## hexagonal Ge2Hf3Rh3Si [P-6]
MACE-MPA-0 (machine-learned potential) results
remark: doubtful: the cell and its end members may not have kept one structure
formation energy referenced to the P-62m phases of HfRhGe and HfRhSi: 4.136 meV atom⁻¹